- YZr2Ga (Cmcm), (010) surface, 10.3 Å film: HSE06 (remark: doubtful: it includes the strain energy of another functional's geometry) γ_surf 0.87 J/m2
- SnGe2Si3N8 (R-3m, #166), neutral tin on the silicon site, calculated in a cell of 28 atoms: HSE06 calculated widest gap in the density of states around E_F 3.222 eV, calculated gap between the highest occupied and lowest unoccupied levels 3.222 eV
- SnHfGe2O8 (Imm2, #44): PBEsol CBM effective mass 0.26 m0
- Ni2Y3Si2 (Immm, #71), (010) face, slab thickness = 6.1 Å: HSE06 vacuum work function 3.68 eV